First-principles data

Task: estimate the rev-vdW-DF2 result for tin titanium telluride (SnTiTe4) [P-3m1].
Answer: density of states within about 0.2 eV of the Fermi level 0.528 states/eV per atom